First-principles data

According to PBEsol, pyrite IrS₂ (001) (film thickness 8.5 Å) has a surface formation energy of 0.74 J/m2. At the PBE level, a neutral Ag interstitial in LiAg3 in P63/mmc (under +3% of biaxial strain in the (0001) plane, 24-atom cell) (remark: doubtful) shows a density of states N(E) averaged over approximately E_F ± 0.4 eV of 0.241 states/eV per atom. At the PBEsol level, LaPtGe (110) in I4₁md, #109 (film thickness 7.5 Å) shows a work function φ of 3.60 eV. According to HSE06, rocksalt ScN (001) in Fm3̄m, #225 (film thickness 13.6 Å) has an ionization energy of 4.06 eV. According to PBE, neutral O in an interstitial position in ZnSnN₂ in P6̄m2, #187 (32-atom supercell) has a greatest distance moved by any host atom of 0.568 Å. According to PBE, the (110) surface of MoCoSi in F-43m (9.8 Å film) (remark: doubtful) has a density of states N(E) averaged over approximately E_F ± 0.2 eV of 0.620 states/eV per atom and an electron spin polarization in an energy window around E_F of 5.32 %. According to optB88-vdW, NbMo3S4Se4 in Pm has a density of states N(E) averaged over approximately E_F ± 0.4 eV of 0.316 states/eV per atom. Measurements on P3N5 (amorphous) find an optical gap of 5.1 eV (film, approximate value). According to HSE06, γ-P₃N₅ (100) (film thickness 5.2 Å) has a calculated E_gap of 0.44 eV. According to PBE, Pb₃Se₂Te (100) in Immm, #71 (film thickness 4.5 Å) has an ionization energy of 4.61 eV. According to PBE+D3(BJ), wurtzite AlP (101̄0) (film thickness 16.6 Å) has an ionization energy of 5.53 eV. According to PBE, MnPtSb (110) in F4̄3m, #216 (film thickness 6.6 Å) has a surface formation energy of 1.00 J/m2. According to PBE, a two-dimensional (2D) nanosheet of PbSiAs₂ in R3m, #160 (layer count 2) (remark: doubtful) has a work function φ of 3.68 eV. According to HSE06@PBE, SnGeO₄ (001) in P2₁/c, #14 (film thickness 9.8 Å) has a calculated E_gap of 2.29 eV. At the PBEsol level, Tl₂PdCl₄ in P4/mmm, #123 shows a calculated widest DOS gap near the Fermi level E_F of 1.055 eV and a calculated energy of the lowest unoccupied state relative to the highest occupied state of 1.055 eV. At the PBE level, beta-InGaO₃ (100) (film thickness 6.3 Å) shows an EA of 4.72 eV. At the r²SCAN level, zincblende InN (110) (film thickness 8.9 Å) shows an average nearest-neighbor distance of 2.121 Å, a film thickness measured between the outermost atomic centers of 7.157 Å and a shortest interatomic distance d_min of 2.063 Å. At the r²SCAN level, InGaAlN₃ in P2₁, #4 shows a volume of 12.3 A^3/atom. According to PBE, HfC (0001) in P6₃/mmc, #194 (film thickness 11.6 Å) has an ionization energy of 3.92 eV. At the LDA level, a S-on-Sb substitution (next to 3 Ge and 1 Hg) in HgGeSb₂ in R3m, #160 (1/14 substitution) shows a density of states N(E) averaged over approximately E_F ± 0.4 eV of 0.336 states/eV per atom. Experiment gives Si3N4 (phase not stated) a mean surface energy of 1.8 J/m² (clean powder surface). At the PBE+D3 level, beta-Si₃N₄ (0001) in P6₃/m, #176 (film thickness 7.3 Å) shows a surface formation energy of 2.96 J/m2. According to r²SCAN, GaBN₂ (112̄0) in P3m1, #156 (film thickness 5.7 Å) has an average nearest-neighbor distance of 1.555 Å, a film thickness measured between the outermost atomic centers of 4.754 Å and a shortest interatomic distance d_min of 1.446 Å. According to PBEsol, a neutral C-site vacancy (site 4 of 5) in SnSi₄C₅ in Cm, #8 (30-atom supercell) (remark: doubtful: the moment doesn't fit the electron count, so bands are partly filled on this k-mesh) has a total spin magnetic moment of the cell of 1.185 μ_B and a largest local spin magnetic moment μ_spin of 0.161 μ_B. At the PET-OMat-S (machine-learned potential) level, the (11-20) surface of VNbC2 in P-6m2 (6.1 Å film) shows a surface formation energy of 2.73 J/m2. According to PET-OMAD-S (machine-learned potential), PtCuSn₂ (101̄0) in P3̄m1, #164 (film thickness 3.5 Å) has a surface formation energy of 0.94 J/m2. According to PBE+D3(BJ), a sheet of W2MoS3Se3 in Cm (1 layer) has an energy of cleavage of 0.54 J/m2. At the r²SCAN level, Ta₂NbC₃ (101̄1) in P6̄2m, #189 (film thickness 10.0 Å) shows a work function φ of 4.73 eV. Experiment gives bulk AgCl (phase not stated) a smallest direct gap of 5.46 eV (4.2 K, exciton peak plus binding energy, optical absorption). At the PBEsol level, AgCl (101̄0) in P6₃mc, #186 (film thickness 3.6 Å) shows a calculated minimum direct energy gap of 1.807 eV. At the PBE+D3(BJ) level, a two-dimensional (2D) nanosheet of MoSeTe in C2/m, #12 (1 layer thick) shows a calculated E_gap of 1.21 eV. According to LDA, a two-dimensional (2D) nanosheet of WMoO₆ in Pmn2₁, #31 (1 layer thick) (remark: doubtful: it includes the strain energy of another functional's geometry) has an E_f of -2.29 eV atom⁻¹. At the PBE level, CrMoN₂ in P3m1, #156 (remark: doubtful) shows an E_f of -0.42 eV atom⁻¹. According to PBEsol, a Cd-on-Cu substitution in CuGaI₄ in I4̄, #82 (1/5 substitution) (remark: doubtful) has a substitution energy of 0.41 eV. At the HSE06@PBE level, a sheet of InGaSSe in P3m1 (2 layers) shows a calculated minimum direct energy gap of 1.893 eV.